First-principles data

PBEsol on HSE06 geometries gives Co on Ti's site in tetragonal SrTiO3 in I4/mcm (charge -1, spin 2, about C1 symmetry) (remark: the ground state is unsure; some of the distortion may be the host's own) an integrated spin density summed over all Co sites of 2.89 electrons, an integrated spin density summed over all O sites of 1.02 electrons, an integrated spin density summed over all Sr sites of 0.00 electrons and an integrated spin density summed over all Ti sites of 0.09 electrons.

DD-PBE0 on HSE06 geometries predicts that Co on Mg's site in MgO in Fm-3m (charge 0, spin 3/2, about D2h symmetry) has an integrated spin density summed over all Co sites of 2.75 electrons, an integrated spin density summed over all Mg sites of 0.01 electrons and an integrated spin density summed over all O sites of 0.24 electrons.